DFT (r2SCAN) predicts that an Ti atom dissolved interstitially in amorphous Si$_2$N$_2$O (q = +3, average of the lowest-energy sites of the cells) (remark: a learned potential made the glass; the guest binds to a flaw of the glass in some cells) has a Bader charge of Ti of 1.95 e and a net spin moment of 1 μB.
r2SCAN on r2SCAN+rVV10 geometries gives a C atom (in C6H14N; bonded to 3 H and C; one of 4 alike) of the adsorbed product of the step SiH3(NiPr2) → SiH3* + NiPr2* on clean TiN(100) surface (adsorption density 0.86 nm⁻²) (remark: the product may have lower forms; the hole is probably overscreened in this small cell) a Bader charge of C (with the core hole, counting its charge) of -1.10 e and an adsorbate's gain of Bader electrons with the core hole (which overstates the charge transfer) of 0.48.
DFT (PBEsol) gives a helium interstitial defect (He$_{\mathrm{i}}$) in CaF$_2$ [Fm$\bar{3}$m] (lowest-energy structure on the migration pathway) (remark: not checked against measurements) a relaxation volume (charge 0) of 2.4 Å³.
harmonic transition-state theory on optB88-vdW//rev-vdW-DF2 gives the reaction Rh(C2H4)2(Cp)* → Rh(C2H4)2* + (Cp)* on Rh(111) precovered with 7.6 CO per nm² (slab cell with a surface area of 1.57 nm²) (remark: the same calculation in rev-vdW-DF2 missed its lab check on clean surfaces' barriers; DFT didn't follow the whole path; may be too fast, as any rise to the separated fragments isn't counted) a log10 of the forward rate constant in s⁻¹ (200 °C) of 6.3, a log10 of the forward rate constant in s⁻¹ (300 °C) of 7.3 and a log10 of the forward rate constant in s⁻¹ (400 °C) of 8.1.
hybrid DFT (HSE06) predicts that a zinc–nitrogen defect pair (ZnIn–NO) in bixbyite In$_2$O$_3$ (charge -1, spin 1/2, on the In site with 6 O at a mean 2.19 Å, about C1 symmetry, nucleus: O with 4 In at 2.17 to 2.20 Å, 2.8 Å from the atom with the most spin) has a net p spin on the atom (in its PAW sphere) of 0.023 electrons.
harmonic transition-state theory on rev-vdW-DF2 predicts that Hf(NH$_3$)Br$_4$* → HfBr$_4$* + NH$_3$* on Hf/N-terminated HfN(100) (remark: this method missed its lab check on barriers; a stray imaginary mode, so a lower structure may lie near; no saddle was found on the path) has a log10 of the forward rate constant in s⁻¹ (200 °C) of 5.8, a log10 of the forward rate constant in s⁻¹ (300 °C) of 7.8, a log10 of the forward rate constant in s⁻¹ (400 °C) of 9.2 and a log10 of the backward rate constant in s⁻¹ (300 °C, per site at unit coverages) of 7.7.
DFT (r2SCAN) gives a tin–boron defect pair (SnGa–BGa) in zinc-blende GaAs (charge +1, Cs symmetry, local vibrational mode: the 3rd highest of 3) a share of the mode's kinetic energy (on the defect's B) of 0.94, a share of the mode's kinetic energy (on an As 2.18 Å from the defect's B) of 0.03 and an angle of the motion from a ⟨111⟩ direction (for the defect's B) of 15 degrees.
r2SCAN molecular dynamics gives one impact of a neutral 25 eV Ne atom on siloxane-terminated bare α-quartz SiO$_2$(0001) (incident along the normal, aimed at a point 0.1 Å from the highest Si atom, on a line that passes 1.57 Å from O at the top and 1.51 Å from O 0.1 Å below the top, slab at 0 K, depths below the host's highest atom, negative above it) (remark: one trajectory, not a mean) a gain in potential energy (at 0.8 fs) of 0.00 eV, a gain in potential energy (at 5 fs) of 0.13 eV, a gain in potential energy (at 9.3 fs) of 1.57 eV, a gain in potential energy (at 14.5 fs) of 11.55 eV, a gain in potential energy (at 17.5 fs) of 18.28 eV and a gain in potential energy (at 27 fs) of 8.67 eV.
r2SCAN with a full core hole predicts that an O atom (neighbours Zn at 1.97 Å (which has 4 O), In at 2.11 Å (4 O), In at 2.17 Å (6 O); 2.33 Å from the defect) at an O vacancy (charge +2; the missing O was bonded to 3 In and 1 Zn; nearest metals In at 2.1 Å, In at 2.2 Å, Zn at 2.3 Å, In at 2.7 Å and Zn at 3.2 Å) in amorphous indium-zinc oxide (2:1 In:Zn) (1 eV broadening, energies calibrated against the measured ZnO peak) (remark: such values missed their lab check; a learned potential made the glass; includes a lasting rearrangement of the glass) has a peak energy of the O K-edge absorption (5th of 5 peaks) of 544.4 eV.
DFT (r2SCAN) predicts that Ti segregant at the N-terminated Ir(111)/WC-type TaN(0001) coincidence interface (1 solute per 1.02 nm², 16:13 surface unit cell match, twist angle 13.9°, TaN strain 2.7% and 2.7%) (remark: not checked against measurements; an idealized interface, with no sites tried inside the TaN; the fracture surfaces are metastable) has a free-surface segregation energy from a substitutional site in bulk Ir (negative if bound) (solute on the Ir fracture surface) of -0.93 eV.
TASK predicts that extra In atom at an interstitial site near the amorphous Al$_2$O$_3$/amorphous InGaZn$_4$O$_7$ interface (4.5 Å into the amorphous Al2O3 from interface 2, bonded to 6 O at charge +3, bonded to 1 Al + 1 O at charge +1) (remark: one site in one model; a metastable level in HSE06; the same calculation in HSE06 missed its lab check) has a transition level above valence band of amorphous InGaZn4O7 (+2/+1) of 2.16 eV.
RPBE predicts that Al3Sc [Pm-3m] (L12 structure, under a constant hydrostatic tension of 2 GPa, in tension along [111], other stresses relaxed, stress and strain counted from the hydrostatic state) (remark: not checked against measurements) has an ideal tensile strength (first peak of the true stress) of 11.5 GPa and an engineering tensile strain at the peak stress of 20 %.
LAK on r2SCAN geometries gives an O atom (neighbours Ga at 1.87 Å (which has 4 O), Ga at 1.88 Å (4 O), In at 2.16 Å (5 O); 2.72 Å from the defect) at an O vacancy (charge +2; the missing O was bonded to 2 In and 1 Ga; nearest metals In at 2.2 Å, Ga at 2.8 Å, In at 3.0 Å, Zn at 3.2 Å and Ga at 3.3 Å) in amorphous In-Ga-Zn-O (In:Ga:Zn = 1:3:2) (remark: such values missed their lab check; a learned potential made the glass) a quadrupole coupling C_Q of ¹⁷O of 6.21 MHz and a field-gradient asymmetry η of 0.18.
r2SCAN+rVV10//rev-vdW-DF2 gives SiH$_4$* dissociation to SiH$_3$* + H* on the Ni/Si termination of NiSi(111), Cp-precovered at 1.9 nm⁻² (slab cell with a surface area of 1.54 nm²) (remark: the same calculation in rev-vdW-DF2 missed its lab check on clean surfaces' barriers; the surface itself rearranges; any barrier to entering the layer is left out; the top lies below the separated reactants or products) an energy of the transition state relative to the gas-phase reactant of -0.48 eV.
DFT (r2SCAN) gives molybdenum at the coherent interface between Ir(111) and Ru(0001) (1 solute per 0.77 nm², 1:1 surface unit cell match, twist angle 0°, Ru strain 0.5% and 0.5%) (remark: this method missed its lab check; an idealized interface, with no sites tried inside the Ru; the conductor would break within itself first) a Rice-Wang change in the work of separation per solute atom (negative if embrittling) (solute on the Ir fracture surface) of -0.50 eV and a change in the work of separation per area (solute on the Ir fracture surface) of -0.10 J/m².
PBEsol on HSE06 geometries gives a silicon–calcium defect pair (SiAl–CaAl) in alpha-Al$_2$O$_3$ (charge +1, spin 1/2, about C1 symmetry, nucleus: Al with 6 O at 1.80 to 2.01 Å, 2.0 Å from the atom with the most spin) (remark: the isotropic part lacks core polarization) an isotropic ²⁷Al hyperfine coupling a of -12.0 MHz and an axial ²⁷Al hyperfine coupling b (A∥ = a + 2b) of 0.64 MHz.